First-principles data

[r2SCAN] Ga₂PtY₅ (I4/mcm): electrons per atom (filled shells, Y 4d) = 1.9, band centre from the Fermi level (filled shells, Y 4d) = -1.59 eV, electrons per atom (filled shells, Pt 5d) = 9.0, band centre from the Fermi level (filled shells, Pt 5d) = -3.24 eV, electrons per atom (filled shells, Ga 4s) = 1.1, band centre from the Fermi level (filled shells, Ga 4s) = -6.32 eV
[r²SCAN+rVV10] BiGaIn₂ (P2₁/m): energy of formation = 0.08 eV per atom
[HSE06] C₁₂H₈CdN₂O₅ (P1̄): theoretical band gap = 3.51 eV
[HSE06] Y₁₃La₃O₂₄ (C2): theoretical band gap = 5.22 eV
[r2SCAN] Mo₂PmTlO₈ (P4/nnc): electron density of states mass = 2.2 m_e, effective density of conduction states at 300 K = 8e+19 per cm³, distance to the next conduction band = 0.00 eV, hole mass = 2.4 m_e, hole density of states mass = 4.6 m_e, effective density of valence states at 300 K = 2.5e+20 per cm³
[r2SCAN] KSrF4 (I41/amd): absorption of a small sphere in water (400 to 700 nm) = 4.4 μm²/μm³, absorption of a small sphere in water (700 to 1350 nm) = 25 μm²/μm³
[r2SCAN] Bi25GaO39 (P1): nearest neighbours (Ga–O) = 1.85 Å, nearest neighbours (Bi–O) = 2.06 Å
[r2SCAN] Sn₄AuPt₃La₂ (P4̄m2): interband ε2 (3 eV) = 10, interband ε2 (5 eV) = 7.2
[r²SCAN+U] PuThBa₂O₆ (C2/m): energy above hull = 10 meV/atom, density = 7.99 g/cm³
[r2SCAN] IrZr₃Hf₃Sb₂ (P6̄2m): elastic constant (C11) = 223 GPa, elastic constant (C12) = 96.1 GPa, elastic constant (C13) = 87.2 GPa, elastic constant (C33) = 196 GPa, elastic constant (C44) = 89.7 GPa
[r²SCAN+rVV10] Bi₃Mg₇N₂ (Cmmm): resistivity times mean free path along worst axis = 28.7 ×10⁻¹⁶ Ω m²
[r²SCAN+rVV10] U₃PbRb₂S₈ (R3m): magnetisation = 0.15 T